First-principles data

Pb₄CdSTe₄ (space group R-3m, rhombohedral), +0.8% biaxial strain in the (0001) plane; DD-r2SCANH; calculated band-gap energy 0.95 eV
Ga₃AlN₃Sb (space group Cm, monoclinic), -1.2% biaxial strain in the (001) plane; r²SCAN; a-axis lattice constant 6.979 Å; lattice constant b 6.905 Å; cell parameter along the c axis 5.884 Å; mass per unit volume 5.765 g cm⁻³; average nearest-neighbor distance ⟨d_NN⟩ 2.025 Å; shortest center-to-vertex distance in the Sb coordination polyhedron 2.441 Å
V₂Cu₅Pd (space group C222, orthorhombic); MACE-MPA-0 (machine-learned potential) (remark: not the ground state); bulk modulus K 137 GPa
In5NP2As2 (space group R3m), at 1 GPa; GFN1-xTB (tight binding); atomic volume 24.5 Å³ per atom
HfVSi₂C₄ (space group P3m1, trigonal); MS-PBEl; atomic volume 12.0 Å³ per atom
Ba₂ZnCd₃Al₂Si₂ (space group C2, monoclinic); mBEEF; density of electronic states g(E) within roughly 0.4 eV on either side of the Fermi level 0.294 states/eV per atom
Hf₂ZrN₂ (space group R-3m, rhombohedral); PET-MAD-S 1.6 (machine-learned potential); minimum optical phonon frequency ω_min at the Γ point (imaginary modes negative) 91.60 cm⁻¹
RuCuAl (space group P-3m1, trigonal); HSE; minimum optical phonon frequency ω_min at the Γ point (imaginary modes negative) 102.9 cm⁻¹
BaPt₄Au (space group P-6m2, hexagonal); HSE; v_L (polycrystal) 3.841 km s⁻¹; shear sound speed (polycrystalline) 2.001 km s⁻¹; Θ_D (elastic) 246.8 K
Zn₄NiAu (space group P4/mmm, tetragonal); MACE-MPA-0 (machine-learned potential); minimum optical phonon frequency ω_min at the Γ point (imaginary modes negative) 68.89 cm⁻¹
SrNa₂SiS₃Se (space group Cm, monoclinic); rev-vdW-DF2 (remark: doubtful); electron effective mass m* 0.27 m_0
ZnSe (space group P42/mnm); r²SCAN; mass per unit volume 5.014 g cm⁻³; average nearest-neighbor distance ⟨d_NN⟩ 2.429 Å; a-axis lattice constant 6.889 Å; cell parameter along the c axis 4.030 Å; average nearest-neighbor distance around Zn (CN = 4) 2.458 Å [expt.: ZnSe (F-43m): density 5.2 g/cm³]
TaVNbRu (space group Imma, orthorhombic); GGA-PBEsol; v_L (polycrystal) 5.613 km s⁻¹; shear sound speed (polycrystalline) 2.921 km s⁻¹; Θ_D (elastic) 392.2 K
Cd₄HgSeTe₄ (space group I-4m2, tetragonal); SOGGA (remark: doubtful: the gap is so narrow that the bands may be inverted); reciprocal of the direction-averaged inverse hole effective mass 0.074 m_0
Mg4NbBiN6 (space group Cm); TASK (remark: doubtful); reciprocal of the direction-averaged inverse hole effective mass 2.370 m_0
Zr₃AlC₂ (space group P6₃/mmc, hexagonal), on the lattice of Ti3AlC2; r²SCAN; average nearest-neighbor distance ⟨d_NN⟩ 2.257 Å; average distance from the Zr site to its first coordination shell 2.187 Å
Cu₂SnSiO₆ (space group Pmm2, orthorhombic); r2SCAN+D3(BJ) (remark: not the ground state); atomic volume 11.7 Å³ per atom
tantalum mononitride (space group I4₁md, tetragonal), +1.6% biaxial strain in the (001) plane; HSE; calculated lowest direct band-gap energy E_dir 1.260 eV
Ti₃Ru (space group Fm-3m, cubic); HSE (remark: doubtful: the cells may be in different spin or electronic states, so their differences needn't come from the stated change); density of electronic states g(E) within roughly 0.2 eV on either side of the Fermi level 1.385 states/eV per atom; average electron speed at the Fermi level 3.487 10⁵ m/s
MoVSi (space group P4/nmm); PBEsol+SOC; calculated band-gap energy 0.00 eV
SnTa₂O₆ (space group C2/c, monoclinic); GGA-PBEsol; highest Γ-point phonon frequency of the simulation cell 902.8 cm⁻¹
MgCu₂HfTe₄ (space group I-42m, tetragonal), -3% biaxial strain in the (001) plane; r2SCAN+D3(BJ) (remark: doubtful); one-third of the trace of the high-frequency dielectric tensor 9.029; isotropically averaged refractive index n(λ → ∞) 3.005
C49-titanium disilicide, +3% uniaxial strain along [001]; PET-OMat-S (machine-learned potential); minimum optical phonon frequency ω_min at the Γ point (imaginary modes negative) 177.0 cm⁻¹
Sn3Ge2Si (space group Imm2); GFN1-xTB (tight binding); bulk modulus K 68 GPa